Calculated properties

PET-OMat-S (machine-learned potential) gives orthorhombic Zn4GaGe in Pmmm, No. 47 (remark: doubtful: it relaxed to a cell whose proportions differ from the given one's by over 8%) a bulk modulus of 60 GPa.
PET-OMat-S (machine-learned potential) predicts that monoclinic Sr4Pt in P2/m, No. 10 has a bulk modulus of 14 GPa.
DFT-PBEsol predicts that tetragonal BaPtAl3 in I4mm, No. 107 has a bulk modulus of 75 GPa.
PET-OMAD-S (machine-learned potential) predicts that tetragonal BaTiN2 in P4/nmm, No. 129 has a bulk modulus of 107 GPa.